LAK on r²SCAN geometries run on InGaZnO4 (amorphous, low density, 5.24 g/cm³), In atom (bonded to 4 O; 3.07 Å from the defect) at interstitial H (charge +1; as a hydroxyl; nearest metals Ga at 2.5 Å, Ga at 2.6 Å, Zn at 2.6 Å, In at 2.7 Å and Ga at 2.9 Å) (remark: such values missed their lab check, which had only other elements; a learned potential made the glass) finished: ¹¹⁵In NQCC (C_Q) = 278 MHz